Simulation summary

[DFT-r2SCAN] Ta₂Hf₄K₃N₉ [No. 12]: theoretical band gap = 0.0 eV
[DFT-HSE06] VTaO₅ [No. 62]: theoretical smallest valence-to-conduction band separation at the same k-point = 3.58 eV, theoretical E_g (with SOC) = 3.54 eV
[HSE06+D3] Cd5Zn(OH)S5Cl [Pm]: theoretical band gap = 2.5 eV
[DFT-r2SCAN] Ru2HfGe [Fm-3m], elements: metals: formation energy E_f of the most favorable swap defect between two different elements = 1.35 eV